Formula & Symmetry & System & Theory & Remark & Log10 of the solubility in Cl atoms per host atom (100 °C) & Log10 of the solubility in Cl atoms per host atom (400 °C) & Log10 of the solubility in Cl atoms per host atom (800 °C) \\
\hline
AlTi & P4/mmm & point defect Cl$_{\mathrm{i}}$, p(HCl) = p(H$_{2}$) = 1 bar, assuming no compound formation & r²SCAN & not checked against measurements; run without spin, though r2SCAN would give the crystal moments & -46.8 & -28.4 & -19.7 \\
W & Pm$\bar{3}$n & point defect Cl$_{\mathrm{i}}$, p(HCl) = p(H$_{2}$) = 1 bar, assuming no compound formation & PBEsol on rescaled r2SCAN geometries & not checked against measurements & -95.4 & -55.4 & -36.8 \\
Ni$_{2}$Si & Pnma & point defect Cl$_{\mathrm{i}}$, at 1 bar Cl$_{2}$, assuming no compound formation & RPBE on rescaled r2SCAN geometries & not checked against measurements; the small cell strains the interstitial, raising its energy & -83.9 & -48.8 & -32.4 \\